bertrandite (Be4Si2O7(OH)2) by r2SCAN+rVV10 => polycrystalline shear modulus G 79.9 GPa, E_iso 177 GPa, ν (polycrystalline) 0.107, elastic stiffness coefficient c11 220 GPa, elastic stiffness coefficient c12 5.3 GPa, elastic stiffness coefficient c13 24.3 GPa
titanium trisulfide (P2_1/m) by BEEF-vdW => heat of formation -0.98 eV/atom